DFT results

NiAl (nickel monoaluminide) (Pm3̄m), unsupported 0.72-nm-thick nanosheet with (100) faces, made, 5-atomic-layer slab, Al termination on both surfaces, ordered O overlayer adsorbed on the upper one at a coverage of 6.1 atoms/nm² by PBEsol on rescaled r²SCAN geometries (remark: not checked against measurements) -> E_ads per O atom (vs. ½ O₂, negative = exothermic, ZPE excluded) -3.84 eV
Ir (iridium) (Fm3̄m), unsupported 0.68-nm-thick nanosheet with (110) faces, made, 5-atomic-layer slab, ordered O adsorption on the top side at a coverage of 9.5 × 10¹⁴ atoms/cm² by r²SCAN (remark: not checked against measurements; for the clean film: magnetic here, unlike the bulk, perhaps spuriously) -> E_ads per O atom (vs. ½ O₂, negative = exothermic, ZPE excluded) -1.89 eV
Al₃Sc (scandium trialuminide) (Pm3̄m), unsupported 1.18-nm-thick nanosheet with (111) faces, made, 5-atomic-layer slab, ordered O adsorption on the top side at a coverage of 3.5 × 10¹⁴ atoms/cm² by r²SCAN (remark: not checked against measurements) -> E_ads per O atom (vs. ½ O₂, negative = exothermic, ZPE excluded) -4.84 eV
NbAs (niobium monoarsenide) (I4₁md), unsupported 0.59-nm-thick nanosheet with (001) faces, made, asymmetric slab of 4 atomic layers, ordered O adlayer (8.3 atoms/nm²) on the Nb-terminated top surface by RPBE on rescaled r²SCAN geometries (remark: not checked against measurements) -> E_ads per O atom (vs. ½ O₂, negative = exothermic, ZPE excluded) -3.81 eV
RuAl (ruthenium monoaluminide) (Pm3̄m), unsupported 1.04-nm-thick nanosheet with (100) faces, made, 7-atomic-layer slab, Al termination on both surfaces, ordered O overlayer adsorbed on the upper one at a coverage of 5.6 atoms/nm² by PBEsol on rescaled r²SCAN geometries (remark: not checked against measurements) -> E_ads per O atom (vs. ½ O₂, negative = exothermic, ZPE excluded) -3.27 eV
Ru (ruthenium metal) (P6₃/mmc), unsupported 1.17-nm-thick nanosheet with (101̄0) faces, made, atomic layers: 10, termination: Ru on both faces, cut 0.78 Å above the adjacent layer, top-face adsorbate: ordered O, 8.7 at./nm² by r²SCAN (remark: not checked against measurements; magnetic here, unlike the bulk, perhaps spuriously) -> E_ads per O atom (vs. ½ O₂, negative = exothermic, ZPE excluded) -2.63 eV